Simulation summary

Na₂NpTeO₇ [#40] by r²SCAN -> calculated electronic band gap 1.5 eV
Nb₃SIBr₆ [#156] by r2SCAN+rVV10 -> calculated electronic band gap 0.9 eV